Computed values

HfO2 (Pca21), interstitial O, net spin 0 μB at charge 0 and 1 μB at charge -1 / DD-r²SCAN + one-dimensional multiphonon theory with HSE06 coupling (remark: a lower electronic state was found; one charge is never the lowest (negative U); from an extrapolated curve; such values missed their lab check badly, and real capture can be far faster) / direct multiphonon capture cross-section at 300 K (electron capture at charge 0) 9.8e-16 cm²
β-Si₃N₄, complex formed by Ti incorporated on the Si sublattice and a H interstitial defect, M_tot = 1 μ_B at q = -2, M_tot = 0 μ_B at q = -3, metastable state at q = -2 / HISS + one-dimensional multiphonon theory with HSE06 coupling (remark: a lower electronic state was found; the pair isn't bound at some charges; the repulsion is overstated; such values missed their lab check badly, and real capture can be far faster) / direct multiphonon capture cross-section at 300 K (electron capture at charge -2) 4.2e-22 cm²